Computed values

According to transition-state theory on optB88-vdW//r2SCAN+rVV10, the reaction Co(CO)3(NO) → Co(CO)2(NO)* + CO on amorphous SiO2 with 4.1 OH per nm² (1.45 nm² cell, gas at 10 Pa) (remark: r2SCAN+rVV10 missed its lab check on sticking probabilities; one patch of a glass that a learned potential made; the slab has a lower form) has a log10 of net reaction events per site per second at 150 °C, disregarding competing reactions of -6.6, a log10 of net reaction events per site per second at 250 °C, disregarding competing reactions of -5.2, a log10 of net reaction events per site per second at 350 °C, disregarding competing reactions of -4.3 and a log10 of net reaction events per site per second at 450 °C, disregarding competing reactions of -3.5.
At the transition-state theory on r2SCAN+rVV10 level, the reaction Si2H6 → SiH3* + SiH3* on amorphous HfO2 with 6.7 OH per nm² (1.19 nm² cell, gas at 10 Pa) (remark: this method missed its lab check on sticking probabilities; one patch of a glass that a learned potential made; other bonds change too; with estimated vibrations) shows a log10(ν / s⁻¹) of the reaction out of the adsorbed state at 250 °C of 10.7 and a common logarithm of the forward reaction rate coefficient (per second, from the adsorbed state) at 250 °C of 3.8.
At the transition-state theory on optB88-vdW//r2SCAN+rVV10 level, the reaction Hf(NMe2)4 → C8H23HfN4* + H* (by C-H scission; Hf(NMe2)4 = tetrakis(dimethylamido)hafnium) at a full inhibitor layer of butyl(dimethylamino)dimethylsilane (bound by SiMe2(nBu)(NMe2) → SiC8H20N* + ½ H2; 1.9 per nm²), less one molecule per cell, on clean Ru(0001) (1.57 nm² surface unit cell, gas-phase pressure of 10 Pa) (remark: not checked against measurements; a higher saddle may lie on the way; an unconfirmed saddle; no path to this product was searched; the inhibitors move aside, over an unknown barrier; with estimated vibrations) shows a common logarithm of the rate coefficient for the reverse process (per second) at 250 °C of 6.4.
At the transition-state theory on optB88-vdW//r2SCAN+rVV10 level, the reaction Ru(EtCp)2 → C14H17Ru* + H* (by C-H scission, on the surface's metal atoms; Ru(EtCp)2 = bis(ethylcyclopentadienyl)ruthenium) at a full inhibitor layer of (dimethylamino)trimethylsilane (bound by SiMe3(NMe2) → SiC3H9* + C2H6N*; 1.2 per nm²), less one molecule per cell, on W(110), with half a layer of O in threefold hollows (2×1) (1.70 nm² cell, gas at 10 Pa) (remark: not checked against measurements; with estimated vibrations) shows an Arrhenius activation energy for reaction from the adsorbed state (250 °C) of 0.77 eV, a common logarithm of the forward reaction rate coefficient (per second, from the adsorbed state) at 250 °C of 6.1, a common logarithm of the rate coefficient for the reverse process (per second) at 250 °C of 7.6 and a log10 γ (γ = reaction probability per collision) at 250 °C of -0.6.
At the transition-state theory on rev-vdW-DF2//r2SCAN+rVV10 level, the reaction MoO2(acac)2 → MoO(acac)2* + O* (MoO2(acac)2 = bis(acetylacetonato)dioxomolybdenum) on clean Cu(111) (1.48 nm² surface unit cell, gas-phase pressure of 10 Pa) (remark: this method missed its lab check on sticking probabilities; the path was followed in a higher electronic state; with estimated vibrations) shows a common logarithm of the forward reaction rate coefficient (per second, from the adsorbed state) at 250 °C of -2.3.
According to HSE06-D3(BJ)//r2SCAN+rVV10, MoO2Cl2 adsorbed on H-capped germanium (100)-(2×1) surface, one H on each atom of the dimers (supercell area of 1.28 nm²) (remark: not checked against measurements) has a molecular E_ads, negative for exothermic adsorption of -0.67 eV.
At the transition-state theory on rev-vdW-DF2//r2SCAN+rVV10 level, the reaction Si-H* + Ge2H6 → Si-GeH3* + GeH4 on Si(110):H with one Si–H bond per top-layer atom (1.25 nm² surface unit cell, gas-phase pressure of 10 Pa) (remark: this method missed its lab check on sticking probabilities; a lower path may exist; with estimated vibrations) shows an Arrhenius activation energy for reaction from the adsorbed state (250 °C) of 2.20 eV, a common logarithm of the forward reaction rate coefficient (per second, from the adsorbed state) at 250 °C of -9.1 and a log10 γ (γ = reaction probability per collision) at 250 °C of -23.0.
At the transition-state theory on rev-vdW-DF2//r2SCAN+rVV10 level, tricarbonyl(cycloheptatriene)molybdenum adsorbed on a full inhibitor layer of acetylacetone (enol) (bound by Hacac → C5H7O2* + ½ H2; 3.4 per nm²), less one molecule per cell, on bare TiN(100) slab (1.78 nm² surface unit cell, gas-phase pressure of 10 Pa) (remark: not checked against measurements; with estimated vibrations) shows a log10 of the equilibrium site occupancy (fraction of sites) by the intact molecule at 250 °C, neglecting reactions of -13.5.